(101)-oriented α-cristobalite SiO2 with a single-silanol surface concentration of 4.9 × 10¹⁴ cm⁻², Cl atom (bonded to Hf; accepting an H bond from O; Cl-Hf 2.37 Å; one of 2 alike) of intact adsorbed HfCl4, surface coverage 0.61 nm⁻² / r2SCAN+rVV10 / accepted H-bond length (H···acceptor, O donor): 2.44 angstrom / height relative to the topmost heavy atom of the surface before adsorption: 1.6 angstrom
β-Si3N4(0001) with 6.0 NH2 and 6.0 NH per nm², Cl atom (in Cl2H2NZr; bonded to Zr; accepting an H bond from N; Cl-Zr 2.56 Å) of the adsorbed product of the step N-ZrCl3* + NH3 → N-ZrCl2(NH2)* + HCl (earlier: ZrCl4 binds at N-H and loses Cl as HCl), coverage 0.67 per nm² / r2SCAN+rVV10 (remark: the product may have lower forms) / accepted H-bond length (H···acceptor, N donor): 2.37 angstrom / height relative to the topmost heavy atom of the surface before adsorption: 2.5 angstrom